{"formula": "Zr2InN", "sg": "Cmcm", "case": "(001) surface, 6.9 Å film", "xc": "r²SCAN", "computed band gap [eV]": 0.00}